Calculated properties

Crystal  Symmetry  System  Functional  Remark  Energy of substitution [eV]
CuRh₂Se₄  I4₁/amd  Pt substitutional on Rh (Pt_Rh), substituted fraction x = 1/8  DFT (PBEsol)  -  0.14
Y₂Ru₂O₇  Fd-3m  Sn substitutional on Y (Sn_Y), substituted fraction x = 1/8  DFT (r2SCAN)  doubtful  6.02